With DFT-r2SCAN, we obtain for tetragonal In₂Hg₂Sr (I4/mmm) an energy of formation of -0.43 eV/atom. Calculations on cubic SnNbBa₂O₆ (Fm-3m) with DFT-r2SCAN yield an energy of formation of -2.76 eV/atom. With PET-OMat-S (machine-learned potential), we obtain for monoclinic Mo₂SSe₃ (C2/m) (remark: doubtful: it includes the strain energy of another functional's geometry) an energy of formation of -0.48 eV/atom. With AM05, we obtain for monoclinic Ti₄Si₃Ge (Cm) (remark: doubtful: it includes the strain energy of another functional's geometry) an energy of formation of -0.81 eV/atom. Calculations on MoRu3 (P63/mmc) with MACE-MPA-0 (machine-learned potential) yield an energy of formation of -0.06 eV/atom. Calculations on hexagonal cobalt digermanide (P-62m) with DFT-PBEsol yield an energy of formation of -0.05 eV/atom. Calculations on tetragonal PdHfAg (P4/nmm) with DFT-PBEsol yield an energy of formation of -0.40 eV/atom. Calculations on triclinic Al₄Te₃SeAt₄ (P1) with rVV10 yield an energy of formation of -0.57 eV/atom.